Simulation summary

- AlN(10-10) with 1 ML OH atop surface Al and 1 ML H atop surface N (one per site), band of the bend of NH bonded to three Al (mixed with the bend of OH bonded to Al and Mo; the 2nd highest in wavenumber of 3 such; 2 modes per cell) at the reacting site after the step O-H* + MoO2Cl2 → O-MoO2Cl* + HCl, 0.9 nm² supercell: GGA-PBEsol (remark: not checked against measurements; the product may have lower forms; rough, from few k-points) IR band intensity per simulation cell (sum over both field directions parallel to the surface) 490 km/mol
- bare (100) face of TiN, surface Ti atom (bonded to 5 N, and to Br of the adsorbate; level with the adsorbate-free surface's top heavy atom; one of 4 alike) beside intact adsorbed TiBr4, coverage = 0.86/nm2: RPBE ΔSCF on r2SCAN+rVV10 geometries (remark: its lab check passed, but had no case like this) XPS chemical shift of Ti 2p3/2 from the substrate component 0.10 eV
- gaseous GeHEt2, name: diethylhydridogermanium: G0W0@ωB97X-D3(BJ)//ωB97X-D3(BJ) (remark: not checked against measurements) binding energy of the occupied level numbered 7 from the HOMO, degenerate sets counted once 13.1 eV, binding energy of the occupied level numbered 8 from the HOMO, degenerate sets counted once 14.2 eV, binding energy of the occupied level numbered 9 from the HOMO, degenerate sets counted once 14.5 eV, binding energy of the occupied level numbered 10 from the HOMO, degenerate sets counted once 15.2 eV, binding energy of the occupied level numbered 11 from the HOMO, degenerate sets counted once 15.6 eV, binding energy of the occupied level numbered 12 from the HOMO, degenerate sets counted once 16.3 eV
- ZrSiO4 (I41/amd), Al on Si's site next to Y on Zr's site, charge -1, spin 1/2, about Cs symmetry: r2SCAN on HSE06 geometries total aluminum spin population -0.01 electrons, total oxygen spin population 1.03 electrons, total silicon spin population 0.00 electrons, total yttrium spin population -0.01 electrons, total zirconium spin population -0.02 electrons
- gas-phase MoCl4 + H2S → MoH(SH)Cl4 oxidative addition transition state, on the triplet surface: ωB97X-D3(BJ) r(S–H) for the bond being broken 3.54 Å, MBO(S–H) for the breaking bond 0.00, incipient Mo–S bond distance 2.56 Å, MBO of the forming Mo–S bond 0.61, incipient Mo–H bond distance 1.64 Å, MBO of the forming Mo–H bond 0.91
- glassy ZrF4, reaction Zr* + 4 F* + 4 Zn(C2H5)2(g) → Zr vacancy + Zr(C2H5)4(g) + 4 ZnF(C2H5)(g) at a top Zr atom (originally bonded to 6 F), surface unit cell of 1.39 nm²: ωB97M-V//r2SCAN+rVV10 (remark: r2SCAN+rVV10 missed its lab check on which materials etch; one site of one small amorphous model) ΔE_overall per atom removed 8.12 eV
- HfO2 (Pca2_1), interstitial Fe atom (Fe_i): DD-RSH-CAM (remark: a lower state may be missing; less sure for a partly filled d or f shell; this method missed its lab check) triple donor level (+3/+2) above E_v 3.12 eV, triple donor level (+3/+2) below E_c 4.00 eV, double donor level (+2/+1) above E_v 4.69 eV, double donor level (+2/+1) below E_c 2.43 eV, donor level (+1/0) above E_v 5.62 eV, donor level (+1/0) below E_c 1.50 eV
- S out-diffusion at the stepped Ru(10-15) surface, 1.0 at./nm² of S, subsurface-to-surface migration between the most stable sites, starting depth up to 2.15 Å: RPBE on rescaled rev-vdW-DF2 geometries (remark: not checked against measurements; a host atom moved far off its site; metastable, as a structure with a displaced host atom lies lower; the saddle leads to a state with a displaced host atom) ZPE-uncorrected overall barrier 0.57 eV
- hydroxylated wurtzite ZnO(10-10) with 3.0 on-top OH, 3.0 μ-OH and 3.0 H2O per square nanometre, N atom (in C6H18N3Zr; bonded to 2 C and Zr; one of 3 alike) of the adsorbed product of the step O-H* + Zr(NMe2)4 → O-Zr(NMe2)3* + HNMe2, coverage = 0.75/nm2: r2SCAN ΔSCF on r2SCAN+rVV10 geometries (remark: not checked against measurements; the product may have lower forms) N 1s BE shift vs. N bonded to 2 C and Zr in TDMAZ vapor -0.77 eV, nitrogen 1s binding-energy shift due to initial-state effects, relative to N bonded to 2 C and Zr in an isolated TDMAZr molecule -0.03 eV, screening part of the nitrogen 1s chemical shift, ref. N bound to 2 C and Zr in gaseous TDMAZ -0.74 eV
- the first transition state in the aqueous cleavage of the Ti-O bond of Ti(OH)3-OTi(OH)3 (a cluster model of TiO2) by acetic acid, 3 further explicit waters, etchant at 1 mol/L, a path on which the metal first binds the new group; at this point: Ti-O forms: ωB97M-V/SMD//B3LYP-D4 Ti-O WBO (bond to leaving group) 0.60, IAO atomic charge at the Ti centre 1.48 e, IAO atomic charge on the departing O atom -0.69 e, bond order (Wiberg) of the nascent Ti–O bond 0.16
- surface-fluorinated bixbyite-type In2O3(111) with 3.4 F atoms/nm² in bridging positions, etch step *InF + *O + HF(g) + HF(g) → *InF-F + *O-H + HF(g) (HF splitting its H-F bond over InF and O, with a second HF as the proton's relay), at a site with one In that starts bonded to O at 2.15, O at 2.16, O at 2.20, O at 2.25, O at 2.27 and F at 2.28 Å, 1.78 nm² cell: rev-vdW-DF2//r2SCAN+rVV10 (remark: not checked against measurements; a barrierless path may exist; a higher saddle may lie on the way; a lower path may exist; no saddle was found) E_act (measured from the beginning of the reaction pathway) 0.80 eV
- a shorted capacitor of polar (Pca21) Hf0.5Zr0.5O2 (001) between W(110) electrodes, 8 cation planes thick, ordered alloy, bcc W strained to fit the film, abrupt single-domain model, polarization counted from cubic fluorite, with Ru in place of the metal of the electrode's first plane at its top interface, polarized toward the top interface: PBEsol with a finer k-mesh on r2SCAN+rVV10 geometries (remark: the same calculation in HSE06 missed its lab check; an electrode reconstructed) Φ_n (P pointing away from the interface) 1.37 eV, electron barrier height for polarization directed toward the interface 2.18 eV, hole injection barrier at the electrode from which the polarization points away 2.70 eV, hole barrier height for polarization directed toward the interface 1.88 eV